{"formula": "hexagonal YMn₆Sn₆", "sg": "P6/mmm", "xc": "DFT-r2SCAN", "formation energy [eV per atom]": -0.19}
{"formula": "rhombohedral CdIn₄Sb₄Se", "sg": "R3m", "xc": "r2SCAN+rVV10", "remark": "without scattering by electrons", "lattice thermal conductivity along a at 300 K by the Boltzmann equation in r2SCAN [W/(m K)]": 6.81, "lattice thermal conductivity along b at 300 K by the Boltzmann equation in r2SCAN [W/(m K)]": 6.81, "lattice thermal conductivity along c at 300 K by the Boltzmann equation in r2SCAN [W/(m K)]": 6.10, "mean lattice thermal conductivity with one isotope of each element at 300 K by the Boltzmann equation in r2SCAN [W/(m K)]": 6.61, "lattice thermal conductivity in its best direction at 300 K by the Boltzmann equation in r2SCAN [W/(m K)]": 6.81}